GaSb (space group F-43m) (under a constant hydrostatic pressure of 8 GPa, in shear on (111) along [11-2], other stresses relaxed, stress and strain counted from the hydrostatic state) was studied in r2SCAN, where its length of the most stretched Ga–Sb bond at 0% shear strain equals 2.557 Å, its length of the most stretched Ga–Sb bond at 1.4% shear strain equals 2.559 Å, its length of the most stretched Ga–Sb bond at 3.5% shear strain equals 2.562 Å, its length of the most stretched Ga–Sb bond at 7% shear strain equals 2.567 Å, its length of the most stretched Ga–Sb bond at 10.5% shear strain equals 2.572 Å and its length of the most stretched Ga–Sb bond at 14% shear strain equals 2.577 Å.